DFT results

Task: estimate the r²SCAN shifted to the HSE06 gap result for CsUTeO6 (Imma).
Answer: refractive index n (λ → ∞) 1.84, optical dielectric constant 3.37, refractive index at 589 nm 1.87, zero-frequency electronic birefringence Δn(0) 0.039, birefringence at 589 nm 0.041 and Abbe value 40

Task: estimate the DFT-HSE06 result for AgCO2N6 (P2/c).
Answer: calculated bandgap 3.50 eV

Q: What does r²SCAN shifted to the HSE06 gap give for cubic Ba₂LaVO₆ (Fm-3m)?
A: The refractive index n (λ → ∞) is 2.23, the optical dielectric constant is 4.98, the refractive index at 589 nm is 2.34, the Abbe value is 14, the direct-transition absorption onset at α = 1 × 10⁴ cm⁻¹ is 3.18 eV and the calculated energy difference ΔE (absorption onset minus band gap) is 0.25 eV.

Task: estimate the r²SCAN with spin–orbit coupling result for rhombohedral YMg₂PaS₆ (R3).
Answer: spin splitting of the valence band 56 meV and conduction band spin-splitting energy 32 meV

Task: estimate the DFT-r2SCAN result for tetragonal HfSb₂ (P4/nmm) (remark: metallic, and in good metals electrons carry most of the heat).
Answer: electronic part of the thermal conductivity at 300 K derived from the electrical resistivity via the W–F law 21 W/mK, B/G 2.54, longitudinal wave velocity 3.84 km/s, transverse sound velocity 1.95 km/s, mean sound speed 2.19 km/s, TD 225 K and minimum lattice thermal conductivity 0.51 W/mK

Q: What does DFT-HSE06 give for monoclinic KAm₂F₈ (C2/m)?
A: The calculated bandgap is 0.19 eV.

Q: What does DFT-r2SCAN give for NaAcCr2O8 (I-4m2)?
A: The formation energy per atom is -2.41 eV/atom.

Q: What does DFT-r2SCAN give for Cr2Pd9Zn (P4/mmm)?
A: The formation energy per atom is -0.22 eV/atom.

Q: What does DFT-r2SCAN give for Ba4LaZr3O12 (Im-3m)?
A: The R(450 nm) is 10 %, the R(550 nm) is 9 %, the R(633 nm) is 7 % and the R(650 nm) is 7 %.

Task: estimate the r²SCAN+rVV10 result for orthorhombic Ba₃SiSe₅ (Pnma).
Answer: 5p orbital population per Ba atom (occupied states) 6.0, barium 5p band centre (filled states only, valence band top at zero) -12.55 eV, 3p orbital population per Si atom (occupied states) 2.4, 4p orbital population per Se atom (occupied states) 5.1 and selenium 4p band centre (filled states only, valence band top at zero) -1.88 eV

Task: estimate the r²SCAN+rVV10 shifted to the HSE06 gap result for Ho2MgSe4 (Fd-3m) (remark: 4f levels left out).
Answer: refractive index n (λ → ∞) 2.40, optical dielectric constant 5.77, refractive index at 589 nm 2.57, direct-transition absorption onset at α = 1 × 10⁴ cm⁻¹ 3.03 eV, calculated energy difference ΔE (absorption onset minus band gap) 0.89 eV and direct-transition absorption onset at α = 10 × 10⁴ cm⁻¹ 3.46 eV

Q: What does DFT-r2SCAN give for warwickite MgScO(BO₃)?
A: The energy offset between the first and second valence bands is 0.00 eV.

Task: estimate the r²SCAN+rVV10 result for orthorhombic RbPo (Pbam).
Answer: energy above the convex hull 0.0 meV per atom, cohesive energy 2.54 eV/atom, density 6.00 g/cm^3 and formation energy with SOC -0.844 eV/atom

Task: estimate the r²SCAN+rVV10 result for monoclinic BiTeS (C2/m).
Answer: 6s orbital population per Bi atom (occupied states) 1.9, centre of gravity of the occupied Bi 6s states with respect to the Fermi energy -10.75 eV, 6p orbital population per Bi atom (occupied states) 2.3, 5s orbital population per Te atom (occupied states) 1.9, centre of gravity of the occupied Te 5s states with respect to the Fermi energy -11.09 eV and 5p orbital population per Te atom (occupied states) 4.2

Task: estimate the DFT-r2SCAN result for orthorhombic Pt₆Cu₅Si (Immm).
Answer: Drude plasma frequency 5.79 eV, root mean square (RMS) electron velocity on the Fermi surface 6.95 ×10⁵ m/s, figure of merit ρ0λ 10.8 ×10⁻¹⁶ Ω m², ωp,min 5.31 eV, largest principal plasma frequency 6.41 eV and resistivity–mean free path product along the best axis 9.08 ×10⁻¹⁶ Ω m²

Q: What does DFT-r2SCAN give for monoclinic La₃Au₂Al₄ (C2/m)?
A: The energy width ΔE of the hyperbolic window is 0.00 eV and the mean interband ε″ (800–2500 nm) is 36.